{"compound": "neutral Zn atom interacting with a neutral Hg atom in vacuum", "system": "head-on approach along the lowest potential curve found, at the stated c.m. energy", "method": "scalar-relativistic PBE0", "remark": "not checked against measurements", "minimum internuclear distance at a collision energy of 1 eV [angstrom]": 2.253, "minimum internuclear distance at a collision energy of 3 eV [angstrom]": 1.990, "minimum internuclear distance at a collision energy of 10 eV [angstrom]": 1.698, "minimum internuclear distance at a collision energy of 30 eV [angstrom]": 1.436, "minimum internuclear distance at a collision energy of 100 eV [angstrom]": 1.156, "minimum internuclear distance at a collision energy of 300 eV [angstrom]": 0.908}
{"compound": "otherwise H-passivated Ge(001)-2×1 surface", "system": "reaction AsH2C(CH3)3(g) → AsHC(CH3)3* + H* (dissociative adsorption) at the two atoms of one dimer (bare Ge and bare Ge), slab model with a 2.56 nm² lateral cell", "method": "HSE06-D3(BJ)//r2SCAN+rVV10", "remark": "r2SCAN+rVV10 missed its lab check on barriers", "surface reaction barrier from the adsorbed reactant, E_act [eV]": 0.69, "transition state energy with respect to the isolated reactants [eV]": -0.72, "reverse barrier height Eb,rev [eV]": 1.51}
{"compound": "clean (110) surface of tungsten", "system": "surface W atom (bonded to H and 10 W, and to C and Al of the adsorbate; 0.2 Å above the adsorbate-free surface's top heavy atom) beside the adsorbed product of the step AlMe3 → AlMe2* + Me*, coverage = 0.88/nm2", "method": "r2SCAN on r2SCAN+rVV10 geometries", "remark": "the product may have lower forms", "ground-state q_Bader(W) [e]": 0.21, "QTAIM charge of W in the presence of the core hole, including the hole's charge [e]": -0.40}
{"compound": "beta-Ga2O3", "system": "Cr-for-Ga substitution, charge +2, spin 1/2, on the Ga site with 4 O at a mean 1.84 Å, about Cs symmetry, nucleus: Cr with 4 O at 1.67 to 1.71 Å, part of the defect and with the most spin", "method": "PBEsol on HSE06 geometries", "remark": "not checked against measurements", "⁵³Cr quadrupole coupling constant [MHz]": 11.8}
{"compound": "SiHCl2 adsorbed on Ni/Si-terminated NiSi(111) precovered with 1.9 (Cp) per nm²", "system": "1.54 nm² cell", "method": "rev-vdW-DF2", "shortest silicon-silicon bond from adsorbate to surface [angstrom]": 2.35, "longest intra-adsorbate Cl-Si bond length [angstrom]": 2.11, "adsorbate Si–H bond length [angstrom]": 1.49}
{"compound": "the aqueous cleavage of the Si-N bond of Si(OH)3-NH2 (a cluster model of silicon nitride) by OH⁻", "system": "3 further explicit waters, etchant at 1 mol/L, associative path", "method": "LC-ωPBE-D3(BJ)/SMD//B3LYP-D4", "remark": "this method missed its lab check", "Gibbs energy of the third reaction intermediate (adduct) minus the summed Gibbs energies of the individual reactants at 25 °C [kJ mol⁻¹]": -6.2, "ΔG_TS4 relative to the sum of the isolated reactants (Si-N scission, T = 25 °C) [kJ mol⁻¹]": -0.1, "free energy of the product complex with respect to the isolated reactants at 25 °C [kJ mol⁻¹]": -44.0}
{"compound": "gas-phase reaction GeEt → Ge + Et", "method": "r2SCAN-D4//PBE0-D3(BJ)", "enthalpy of bond dissociation at 298 K [kJ mol⁻¹]": 215.2}
{"compound": "gaseous IrCl3(OH)", "system": "name: trichloro(hydroxo)iridium", "method": "ωB97M-V//ωB97X-D3(BJ)", "ground state multiplicity M": 4}
{"compound": "neutral Br atom interacting with a neutral Cs atom in vacuum", "system": "pair energy minus the sum of the isolated-atom energies, lowest state found", "method": "scalar-relativistic MP2", "remark": "not checked against measurements", "energy relative to the separated atoms at R = 2.2 Å [eV]": 0.480, "energy relative to the separated atoms at R = 2.4 Å [eV]": -2.035, "energy relative to the separated atoms at R = 2.6 Å [eV]": -3.326}
{"compound": "BuNH2 adsorbed on TiN(111), with a full layer of NH in the places of the next N", "system": "molecular adsorption, coverage 1.08 nm⁻²", "method": "r2SCAN+rVV10", "remark": "an idealized termination", "slab deformation energy [eV]": 0.03, "deformation energy of the adsorbate [eV]": 0.00, "interaction term of the adsorption energy, with adsorbate and surface in their deformed geometries [eV]": -0.59, "nonlocal correlation contribution to the adsorption energy (dispersion) [eV]": -0.37}
{"compound": "amorphous ternary oxide containing indium and gallium in a mole ratio of 1 to 2", "system": "Ga atom (neighbours O at 1.86, 1.90, 1.92, 1.98 and 2.07 Å; nearest metal Ga at 2.87 Å; 4.14 Å from the defect) at an O vacancy (charge +1; the missing O was bonded to 1 In and 2 Ga; nearest metals Ga at 1.5 Å, Ga at 2.1 Å, In at 2.2 Å, Ga at 3.4 Å and Ga at 3.4 Å)", "method": "HSE06 on r2SCAN geometries", "remark": "a learned potential made the glass; this form is never the stable one in HSE06", "s-projected atomic spin population (PAW sphere) [electrons]": 0.001, "np↑ − np↓ within the atomic PAW sphere [electrons]": 0.001, "local d spin magnetization in the PAW sphere [electrons]": 0.001}
{"compound": "gaseous In(CF3)3", "system": "name: tris(trifluoromethyl)indium", "method": "B2GP-PLYP-D3(BJ)//ωB97X-D3(BJ)", "remark": "not checked against measurements", "IE_v [eV]": 11.13, "adiabatic ionisation energy [eV]": 9.69, "electron affinity at the fixed neutral geometry [eV]": 1.42, "electron affinity (adiabatic) [eV]": 2.43, "anion vertical detachment energy [eV]": 3.50}
{"compound": "clean (10-10)-oriented AlN surface", "system": "C atom (in CH3; bonded to 3 H, and to Al of the surface) of reacted SiMe3(NMe2) (split into C4H12NSi (on Al and N) and CH3 (on Al)), coverage = 1.08/nm2", "method": "PBEsol ΔSCF on r2SCAN+rVV10 geometries", "remark": "its lab check passed, but had no case like this; other products may be lower", "C 1s binding energy (referenced to the vacuum level of the adsorbate-free surface, calibrated to one measured line) [eV]": 288.13}
{"compound": "bare MgO(100)", "system": "O atom (bonded to C, and to Mg of the surface) of intact adsorbed acetic acid, coverage 0.71 per nm²", "method": "r2SCAN+rVV10", "remark": "at best metastable, as a reacted form is lower", "interatomic distance between bonded O and C atoms [angstrom]": 1.21, "oxygen–magnesium bond distance to the surface [angstrom]": 2.17, "vertical offset Δz from the highest non-H atom of the pre-adsorption surface [angstrom]": 2.3}
{"compound": "CH3C(C)C(CH)CH3 adsorbed on the Ru(0001) surface", "method": "rev-vdW-DF2", "d_min(C–Ru), adsorbate C to surface Ru [angstrom]": 1.99, "longest C–C bond in the adsorbed species [angstrom]": 1.50, "adsorbate C–H bond length [angstrom]": 1.15}
{"compound": "non-crystalline SiO2 carrying 4.1 OH per nm² of surface", "system": "O atom (in a molecule with no bond to the surface; bonded to H and O; donating an H bond to O; one of 2 alike) of intact adsorbed H2O2, coverage = 0.69/nm2", "method": "HSE06 ΔSCF on r2SCAN+rVV10 geometries", "remark": "its lab check passed, but had no case like this; one small patch, and a learned potential made the glass; the surface is metastable, as it has a lower form; less sure, as electrons probably drifted into a level that the hole pulls down", "O 1s binding energy (referenced to the vacuum level of the adsorbate-free surface, calibrated to one measured line) [eV]": 540.11, "O 1s CLS relative to the substrate component [eV]": 1.94}
{"compound": "amorphous HfO2 with 6.7 OH per nm²", "system": "reaction O-H* + Ru(tmm)(CO)3 → O-Ru(CO)3(tmm·H)* (Ru(tmm)(CO)3 = tricarbonyl(trimethylenemethane)ruthenium) at a full inhibitor layer of butylphosphonic acid (bound by BuPO3H2 + OH* → PC4H10O3* + H2O; 3.3 per nm²), less one molecule per cell,, 1.19 nm² cell, gas at 10 Pa", "method": "transition-state theory on rev-vdW-DF2//r2SCAN+rVV10", "remark": "not checked against measurements; a product has no bond to the surface, and might desorb; from a constrained structure, not a true saddle; one patch of a glass that a learned potential made; the product can fall back, so it assumes a further step that takes 1 s; the true top may be higher; with estimated vibrations", "log₁₀ of the net reaction rate per surface site (s⁻¹) at 150 °C, side reactions ignored": -11.1, "log₁₀ of the net reaction rate per surface site (s⁻¹) at 250 °C, side reactions ignored": -11.8, "log₁₀ of the net reaction rate per surface site (s⁻¹) at 350 °C, side reactions ignored": -12.2}
{"compound": "hydrolysis of the Si–C bond in Si(CH2SiH3)2F-CH2SiH3 (a cluster model of SiC or SiCO) by water in aqueous solution", "system": "+3 explicit H2O, pure H2O, associative", "method": "ωB97M-V/SMD//B3LYP-D4", "remark": "this method missed its lab check", "ΔEel(separated reactants → reactant complex) [kJ mol⁻¹]": -23.6, "electronic energy of TS1 (Si–O bond formation) relative to the isolated reactants [kJ mol⁻¹]": 60.9, "electronic energy of formation of the first intermediate (adduct) from the isolated reactants [kJ mol⁻¹]": 52.5, "ΔE_elec of the H-transfer transition state TS2 vs. separated reactants [kJ mol⁻¹]": 62.6, "electronic energy ΔE of intermediate 2 (adduct) referenced to the free reactants [kJ mol⁻¹]": 58.1, "electronic energy of the third transition state relative to the separated reactants (Si-C breaks and 2 H transfers) [kJ/mol]": 137.6}
{"compound": "isolated Ru adatom on Rh(111) covered with 0.25 ML of C", "method": "GGA-PBEsol", "remark": "the adatom is metastable, as it's lower once it enters or rearranges the surface; the added element's arrangement is assumed", "nearest-neighbor C distance at the lowest-energy site [angstrom]": 1.86, "height above the topmost atom of the clean surface at the most stable adsorption site [angstrom]": 1.07, "atoms-in-molecules (AIM) charge at the lowest-energy site [e]": 0.49, "adatom spin moment magnitude (Hirshfeld) at the preferred adsorption site [μB]": 0.00}
{"compound": "AlN (wurtzite), Ga content 16.7% of cation sites", "system": "unstressed, disorder represented by a single Al40Ga8N48 quasirandom cell", "method": "HSE06", "remark": "the same calculation in r2SCAN+rVV10 missed its lab check", "ε∞ perpendicular to c": 4.28, "εzz^∞ (z ∥ c)": 4.44}
{"compound": "low-density a-InGaZnO4 model with ρ = 5.53 g·cm⁻³", "system": "Zn atom (bonded to 4 O; to 5 O without the defect; 3.44 Å from the defect) at an O vacancy (charge 0; the missing O was bonded to 2 In and 1 Zn; nearest metals In at 1.6 Å, In at 1.9 Å, Zn at 3.4 Å, Zn at 3.4 Å and Zn at 3.5 Å)", "method": "r²SCAN", "remark": "not checked against measurements; a learned potential made the glass; with the core hole its sign may differ", "initial-state Zn 1s core-level shift (CLS) from the mean Zn binding energy in the defect-free film [eV]": 0.28, "ΔEB(Zn 1s, initial state) with respect to the same site in the defect-free cell [eV]": 0.28}
{"compound": "short-circuited Ru(0001)/Pca2_1-Hf0.5Zr0.5O2(111)/Ru(0001) heterostructure", "system": "6 cation planes thick, ordered alloy, hcp Ru strained to fit the film, abrupt single-domain model, polarization counted from cubic fluorite, polarized from bottom to top, with one O vacancy just above cation plane 5 from the bottom (by its place in the cubic fluorite), on a site that is threefold in the bulk, one per 45 Å², neutral cell, planes counted from the interface that the polarization points away from", "method": "r2SCAN+rVV10", "remark": "not checked against measurements", "defect-induced band-edge shift in cation plane 1 (referenced to EF) [eV]": -0.09, "defect-induced band-edge shift in cation plane 2 (referenced to EF) [eV]": -0.25, "defect-induced band-edge shift in cation plane 3 (referenced to EF) [eV]": -0.42, "defect-induced band-edge shift in cation plane 4 (referenced to EF) [eV]": -0.57, "defect-induced band-edge shift in cation plane 5 (referenced to EF) [eV]": -0.65, "defect-induced band-edge shift in cation plane 6 (referenced to EF) [eV]": -0.13}
{"compound": "dissociative electron ionisation of an isolated ZrF4(CO) molecule into ZrF3(CO)⁺, atomic fluorine and 2 outgoing electrons", "method": "ωB97M-V//ωB97X-D3(BJ)", "remark": "not checked against measurements", "0 K thermochemical limit for the reaction [eV]": 13.64}
{"compound": "amorphous Si3N4 with 4.3 NH2 and 4.3 NH per 100 Å² of surface", "system": "reaction N-[C3H7Cl2Si]* + Hf(NMe2)4 → N-Hf(NMe2)3* + [C3H7Cl2Si]NMe2 (Hf(NMe2)4 = tetrakis(dimethylamido)hafnium) at a full inhibitor layer of trichloro(propyl)silane (bound by Si(nPr)Cl3 + H* → SiC3H7Cl2* + HCl; 2.6 per nm²), 1.16 nm² supercell, gas pressure 10 Pa", "method": "transition-state theory on r2SCAN+rVV10", "remark": "not checked against measurements; from a constrained structure, not a true saddle; its edge-sharing tetrahedra may be unusually reactive; one patch of a glass that a learned potential made; the final products' energy is unknown; the slab has a lower form; with estimated vibrations", "log₁₀ of the net reaction rate per surface site (s⁻¹) at 150 °C, side reactions ignored": -65.1, "log₁₀ of the net reaction rate per surface site (s⁻¹) at 250 °C, side reactions ignored": -54.0, "log₁₀ of the net reaction rate per surface site (s⁻¹) at 350 °C, side reactions ignored": -46.4}